{"formula": "Mg63Zn8GeN48", "sg": "P3, no. 143", "xc": "DFT (r2SCAN)", "atomic volume [Å³ per atom]": 12.4}
{"formula": "orthorhombic mercury monoxide", "xc": "r2SCAN+rVV10", "shear modulus [GPa]": 16, "E [GPa]": 43}
{"formula": "VCoSi", "sg": "Pnma, no. 62", "xc": "DFT (r2SCAN)", "D_calc [g/cc]": 6.41, "energy relative to the most stable decomposition products [meV atom⁻¹]": -32, "cohesive energy [eV per atom]": 5.24}
{"formula": "Hf2Te3", "sg": "P-4m2", "xc": "rev-vdW-DF2", "net spin moment [μB per atom]": 0.00}
{"formula": "Zn4TiGe2SiN8", "sg": "P2", "xc": "r2SCAN+U, scaled to measurement", "Mn²⁺ emission energy (r2SCAN+U) [eV]": 1.97}
{"formula": "(10-10)-oriented SbSi3N3 surface", "sg": "P63mc, no. 186", "xc": "G₀W₀@r2SCAN, with the vacuum from r2SCAN", "ionization energy (G0W0) [eV]": 6.29, "electron affinity χ at the G_0W_0 level [eV]": 3.47}
{"formula": "HfWSi", "sg": "Pnma", "xc": "DFT (r2SCAN)", "atomic volume [Å³ per atom]": 16.4}
{"formula": "(001)-oriented AcPd2Pb surface", "sg": "Pmma, no. 51", "xc": "DFT (r2SCAN)", "surface formation energy [J/m²]": 0.46}
{"formula": "CaHf3N4", "sg": "R-3m", "xc": "DFT (r2SCAN)", "D_calc [g/cc]": 10.72, "energy relative to the most stable decomposition products [meV atom⁻¹]": 12, "cohesive energy [eV per atom]": 6.90, "total density of states (TDOS) at EF [per eV per atom]": 0.19}
{"formula": "IrPt4Cu9Ga2", "sg": "P4/mmm, no. 123", "xc": "r2SCAN+rVV10", "E_f [eV per atom]": -0.18}
{"formula": "RbF (rubidium fluoride)", "sg": "P63/mmc, no. 194", "case": "no spin", "xc": "DFT (r2SCAN)", "D_calc [g/cc]": 3.91, "cohesive energy [eV per atom]": 3.65, "observed": "RbF (NaCl structure, Fm-3m): density = 3.844 g/cm³ (298 K, X-ray density, X-ray diffraction), cohesive energy = 3.54 eV per atom"}
{"formula": "(111)-oriented Li4Sr4Sb3As surface", "sg": "Pmn21, no. 31", "xc": "r2SCAN+rVV10", "surface formation energy [J/m²]": 0.83}